DFT results

Within r2SCAN meta-GGA, a defect pair of oxygen-site fluorine and a missing aluminum atom (F_O–V_Al) in alpha-aluminum oxide (charge -2, atom: Al with 5 O at 1.84 to 1.93 Å and 1 F at 2.09 Å, 2.1 Å from the defect) is found to have a ground-state Bader charge of Al of 2.51 e and a shift in the QTAIM atomic charge of Al from its value in the defect-free crystal of 0.00 e.